At the DFT (PBE) level, Sn2Sc2Te5 [Cm] shows a density of 5.530 g cm⁻³, an average distance from each atom to its closest neighbor of 2.938 Å, a unit cell dimension a of 13.53 Å, a b of 6.157 Å, a cell length c of 9.617 Å and a lattice parameter β (conventional cell) of 133.6 °.